RbGdTeS (R3m, No. 160) by r²SCAN+rVV10 -> occupied Te 5s band center relative to the valence band maximum -9.87 eV, number of 5p electrons per tellurium atom in filled states 4.8, occupied Te 5p band center relative to the valence band maximum -1.46 eV, number of 3p electrons per sulfur atom in filled states 4.9, occupied S 3p band center relative to the valence band maximum -2.53 eV
Au5In2Ge2 (C2/m, No. 12) by DFT (r2SCAN) -> interband contribution to ε_2 at 0.5 eV 95, interband contribution to ε_2 at 0.75 eV 82, interband contribution to ε_2 at 1 eV 55, interband contribution to ε_2 at 1.25 eV 40, interband contribution to ε_2 at 1.5 eV 30, interband contribution to ε_2 at 2 eV 20
BiCu2Se3 (Cc, No. 9) by hybrid DFT (HSE06) -> calculated E_g 0.00 eV
La6P3SeS2 (C2/m, No. 12) by r²SCAN+rVV10 -> single-crystal elastic constant C11 177 GPa, single-crystal elastic constant C12 28.5 GPa, single-crystal elastic constant C13 33.0 GPa, single-crystal elastic constant C22 140 GPa, single-crystal elastic constant C23 74.8 GPa, single-crystal elastic constant C33 133 GPa
C16H18 (C2/c) by r²SCAN+rVV10 -> E_above_hull 120 meV per atom, cohesive energy E_c 4.92 eV atom⁻¹, D_calc 1.29 g/cm^3
Cu2WTe4 (I-42m, No. 121) by r²SCAN+rVV10 shifted to the HSE06 gap -> n_⊥c (λ = 589 nm) 4.90, real part of the refractive index for E ∥ c at 589 nm 5.15
LaNiPd (Immm, No. 71) by DFT (r2SCAN) -> ħω_p 2.72 eV, root-mean-square Fermi velocity 2.98 ×10⁵ m/s, interconnect figure of merit ρλ 23.1 ×10⁻¹⁶ Ω m², lowest Drude plasma frequency 2.58 eV, largest principal plasma frequency 2.96 eV, product of resistivity and electron mean free path along the most favourable axis 18.0 ×10⁻¹⁶ Ω m²
Ta2W (I4/mmm, No. 139) by DFT (r2SCAN) -> interband contribution to ε_2 at 0.5 eV 38, interband contribution to ε_2 at 0.75 eV 25, interband contribution to ε_2 at 1 eV 35, interband contribution to ε_2 at 1.25 eV 22, interband contribution to ε_2 at 1.5 eV 15, interband contribution to ε_2 at 2 eV 18
SrMg2In9 (P4/mmm, No. 123) by DFT (r2SCAN) -> absolute value of the nuclear quadrupole coupling constant of magnesium 0.386 MHz, Mg NQR frequency ν_NQR (highest line) 0.116 MHz
Li3YSe3 (R-3, No. 148) by DFT (r2SCAN) -> m_e* (DOS) 3.9 m0, 300 K effective density of conduction-band states N_C 1.9e+20 cm^-3, energy separation between the two lowest conduction bands 0.13 eV, hole effective mass 0.72 m0, DOS effective mass m*_DOS (holes) 0.98 m0, effective density of states in the valence band at room temperature 2.4e+19 cm^-3
Sc7BBr12 (R-3, No. 148) by r²SCAN+rVV10 -> Sc–B nearest-neighbor distance 2.34 Å, Sc–Br nearest-neighbor distance 2.69 Å
V2O2F3 (P-1) by r²SCAN+U shifted to the HSE06 gap -> refractive index at 589 nm at 18° to the c axis 2.32, refractive index at 589 nm in a direction 36° from the a axis 2.58, n (λ = 589 nm, E at 34° to b) 3.05